Q: What does DFT-r2SCAN give for Cr₈Mn₃NiS₁₆ (R3m)?
A: The formation energy is -1.05 eV/atom.

Task: estimate the r2SCAN+rVV10 result for Cl₁₀Pd₃Tl₄ (I4̄2d).
Answer: formation energy -0.98 eV/atom

Q: What does DFT-r2SCAN give for As₄Ni₂Pd₂TiZr₂ (Pm)?
A: The formation energy is -0.84 eV/atom.

Task: estimate the DFT-r2SCAN result for Ni₃PtSi₂ (P4mm).
Answer: formation energy -0.56 eV/atom

Q: What does DFT-r2SCAN give for ordered Mg₀.₅Hg₀.₅S (I4̄2d)?
A: The formation energy is -0.92 eV/atom.

Q: What does DFT-r2SCAN give for arsenopyrite-type RuSSb?
A: The formation energy is -0.54 eV/atom.

Task: estimate the r2SCAN+rVV10 result for AuLa₄PS₂ (P2/m).
Answer: formation energy -1.85 eV/atom

Task: estimate the r2SCAN+U result for F₆Mn₃O₂ (Pc).
Answer: formation energy -2.46 eV/atom